amorphous InGaZnO_x (In/Ga/Zn molar ratio 1/3/2), In atom (neighbours O at 2.12, 2.15, 2.16, 2.24, 2.29 and 2.32 Å; nearest metal Ga at 3.02 Å; 2.46 Å from the defect) at interstitial H (charge +1; as a hydroxyl; nearest metals Zn at 2.4 Å, In at 2.5 Å, In at 2.8 Å, Ga at 2.9 Å and Zn at 2.9 Å) | r2SCAN (remark: such values missed their lab check, which had only other elements; a learned potential made the glass) | quadrupole coupling constant C_Q of ¹¹⁵In: 177 MHz | electric-field-gradient (EFG) asymmetry η: 0.85
amorphous InGaZnO4 generated with a cooling rate of 3 K/ps, In atom (bonded to 6 O; 3.91 Å from the defect) at an O vacancy holding one H (charge -1; as H on metal; the missing O was bonded to 2 In and 1 Ga; nearest metals Ga at 1.7 Å, In at 1.8 Å, In at 2.2 Å, Ga at 3.3 Å and Zn at 3.5 Å) | HSE06 on r2SCAN geometries (remark: such values missed their lab check, which had only other elements; a learned potential made the glass; it may ionize in a larger cell; metals trap two of the electrons, and in HSE06 such forms are almost never as stable as charge +1) | quadrupole coupling constant C_Q of ¹¹⁵In: 106 MHz
amorphous InGaZnO_x (In/Ga/Zn molar ratio 2/1/1), In atom (bonded to 5 O at 2.00 to 2.56 Å), defect-free, quenched sample 1 | HSE06 on r2SCAN geometries (remark: such values missed their lab check, which had only other elements; a learned potential made the glass) | quadrupole coupling constant C_Q of ¹¹⁵In: -163 MHz
amorphous InGaZnO_x (In/Ga/Zn molar ratio 1/1/2), In atom (bonded to 5 O; 2.85 Å from the defect) at interstitial H (charge -1; as a hydroxyl; nearest metals In at 2.5 Å, In at 2.6 Å, Zn at 2.6 Å, Zn at 2.8 Å and In at 2.9 Å) | r2SCAN (remark: such values missed their lab check, which had only other elements; a learned potential made the glass; metals trap two of the electrons, and in HSE06 such forms are almost never as stable as charge +1) | quadrupole coupling constant C_Q of ¹¹⁵In: -341 MHz | electric-field-gradient (EFG) asymmetry η: 0.80
non-crystalline In-Zn oxide of metal composition In:Zn = 1:2, In atom (bonded to 6 O at 2.11 to 2.41 Å), defect-free, quenched sample 2 | LAK on r2SCAN geometries (remark: such values missed their lab check, which had only other elements; a learned potential made the glass) | quadrupole coupling constant C_Q of ¹¹⁵In: -217 MHz
non-crystalline In-Zn oxide of metal composition In:Zn = 1:5, In atom (bonded to 5 O; to 6 O without the defect; 2.58 Å from the defect) at an O vacancy (charge +2; the missing O was bonded to 3 In and 2 Zn; nearest metals In at 2.5 Å, In at 2.5 Å, Zn at 2.5 Å, In at 2.6 Å and Zn at 2.7 Å) | HSE06 on r2SCAN geometries (remark: such values missed their lab check, which had only other elements; a learned potential made the glass) | quadrupole coupling constant C_Q of ¹¹⁵In: 159 MHz
non-crystalline In-Ga oxide of metal composition In:Ga = 3:1, In atom (bonded to 5 O at 2.05 to 2.24 Å) (the higher in coupling of 2 such), defect-free, quenched sample 3 | r2SCAN (remark: such values missed their lab check, which had only other elements; a learned potential made the glass) | quadrupole coupling constant C_Q of ¹¹⁵In: 310 MHz | electric-field-gradient (EFG) asymmetry η: 0.65
amorphous InGaZnO_x (In/Ga/Zn molar ratio 10/1/1), In atom (bonded to 6 O; 3.24 Å from the defect) at interstitial H (charge -1; as H on metal; nearest metals In at 1.9 Å, In at 2.0 Å, Ga at 2.8 Å, Ga at 3.0 Å and In at 3.1 Å) | r2SCAN (remark: such values missed their lab check, which had only other elements; a learned potential made the glass; usually not the lowest form at this charge; the sign means little, as η is near 1) | quadrupole coupling constant C_Q of ¹¹⁵In: 195 MHz | electric-field-gradient (EFG) asymmetry η: 0.97
amorphous InGaZnO_x (In/Ga/Zn molar ratio 3/1/2), In atom (with a share of the trapped electrons; neighbours O at 2.10, 2.24 and 2.34 Å; nearest metal Zn at 2.96 Å; 3.68 Å from the defect) at interstitial H (charge -1; as a hydroxyl; nearest metals Zn at 2.4 Å, Zn at 2.4 Å, In at 2.6 Å, In at 2.7 Å and In at 2.9 Å) | HSE06 on r2SCAN geometries (remark: such values missed their lab check, which had only other elements; a learned potential made the glass; the structure isn't a minimum in HSE06; it may ionize in a larger cell; metals trap two of the electrons, and in HSE06 such forms are almost never as stable as charge +1; includes a lasting rearrangement of the glass) | quadrupole coupling constant C_Q of ¹¹⁵In: 319 MHz | electric-field-gradient (EFG) asymmetry η: 0.60
amorphous In-Ga-Zn oxide (In:Ga:Zn = 4:1:1), In atom (bonded to 5 O; 3.57 Å from the defect) at an O vacancy holding one H (charge -1; as H on metal; the missing O was bonded to 2 In and 1 Ga; nearest metals In at 1.7 Å, In at 1.8 Å, In at 2.1 Å, In at 3.0 Å and In at 3.6 Å) | r2SCAN (remark: such values missed their lab check, which had only other elements; a learned potential made the glass; it may ionize in a larger cell; metals trap two of the electrons, and in HSE06 such forms are almost never as stable as charge +1) | quadrupole coupling constant C_Q of ¹¹⁵In: 209 MHz | electric-field-gradient (EFG) asymmetry η: 0.70
non-crystalline In-Zn oxide of metal composition In:Zn = 1:1, In atom (bonded to 6 O; 3.48 Å from the defect) at an O vacancy (charge 0; the missing O was bonded to 1 In and 3 Zn; nearest metals Zn at 1.4 Å, Zn at 1.8 Å, Zn at 1.9 Å, In at 2.3 Å and Zn at 3.0 Å) | LAK on r2SCAN geometries (remark: such values missed their lab check, which had only other elements; a learned potential made the glass; the sign means little, as η is near 1) | quadrupole coupling constant C_Q of ¹¹⁵In: 244 MHz
non-crystalline In-Ga oxide of metal composition In:Ga = 1:2, In atom (bonded to 6 O; 2.12 Å from the defect) at an O vacancy (charge +2; the missing O was bonded to 1 In and 2 Ga; nearest metals Ga at 2.1 Å, In at 2.1 Å, Ga at 2.2 Å, Ga at 2.6 Å and Ga at 3.4 Å) | LAK on r2SCAN geometries (remark: such values missed their lab check, which had only other elements; a learned potential made the glass; includes a lasting rearrangement of the glass) | quadrupole coupling constant C_Q of ¹¹⁵In: -107 MHz